Simulation summary

- KEuIrH6 (F-43m): hybrid DFT (HSE06) calculated band gap 2.39 eV
- C5H4N4O (C2/c, No. 15): r2SCAN+rVV10 electron density of states mass 3.0 m_e, effective density of conduction states at 300 K 1.3e+20 per cm³, distance to the next conduction band 0.01 eV, hole mass 7.2 m_e, hole density of states mass 6.7 m_e, effective density of valence states at 300 K 4.3e+20 per cm³